Calculated properties

compound	symmetry	system	functional	remark	result	experiment
rhombohedral ordered Al₀.₅In₀.₅N	R3̄m	-	PET-OMat-S (machine-learned potential)	-	lowest optical phonon at the zone centre (negative if imaginary) 175.1 cm⁻¹	-
TiSnO4	Pnc2	-2.4% uniaxial strain along [010]	GLLB-SC	-	calculated band gap 5.04 eV	-
orthorhombic In₂AlAsSb₂	Imm2	at 4.5 GPa	r2SCAN	-	volume 28.5 Å³ per atom	-
BiSbSe₂Te	-	two-dimensional crystal	PBEsol	-	ionization potential 5.60 eV	-
GaAs	P63/mmc	at 4 GPa	PBE	-	density of states at the Fermi level 0.385 states/eV per atom; mean Fermi velocity 8.812 10⁵ m/s	-
orthorhombic Zr₂NbGe₆	C222	-	PBE	-	density 7.436 g/cm³; mean distance to the nearest neighbour 2.735 Å; lattice constant a 5.103 Å; lattice constant b 8.891 Å; lattice constant c 7.000 Å; mean distance from the Zr site to its 10 nearest neighbours 2.887 Å	-
lacunar spinel V₄GaS₈	F4̄3m	+2.4% uniaxial strain along [001]	r2SCAN	doubtful: the average over energy may be far from the value at the Fermi level itself, and can even change the other way	density of states within about 0.4 eV of the Fermi level 0.281 states/eV per atom; spin polarisation near the Fermi level -34.64 %	-
triclinic ordered AgMg₀.₅Hg₀.₅AsS₃	P1	-	r2SCAN	-	mean electron effective mass 0.53 electron masses	-
cubic perovskite LaFeO₃	-	at 2 GPa	PBE	-	density of states within about 0.2 eV of the Fermi level 0.493 states/eV per atom; spin polarisation near the Fermi level -59.51 %; largest spin moment on one atom 2.586 μB	LaFeO3 (Pnma) at ambient pressure: ordered moment 4.6 μB (for Fe)
hexagonal Fe₆GaBi	P6̄m2	spins ferromagnetic	PBEsol	-	volume 12.9 Å³ per atom	-
Ge2Ti2Te5	P-3m1	+0.75% biaxial strain in the (11-20) plane	rev-vdW-DF2	-	density of states within about 0.2 eV of the Fermi level 0.730 states/eV per atom; energy relative to the unstrained cell 0.715 meV/atom; mean in-plane stress, positive in tension 0.621 GPa	-
cubic NiSi₂	Fm3̄m	+2% uniaxial strain along [111]	SCAN	-	density of states within about 0.2 eV of the Fermi level 0.277 states/eV per atom; mean Fermi velocity 6.455 10⁵ m/s; energy relative to the unstrained cell 2.209 meV/atom; uniaxial stress, positive in tension 3.051 GPa	-